{"formula": "Mo3Nb2Ti", "sg": "P4/mmm", "case": "substitutional chromium on the niobium site (CrNb), 1 in 8", "xc": "PET-OMat-S (machine-learned potential)", "substitution energy [eV]": 0.6}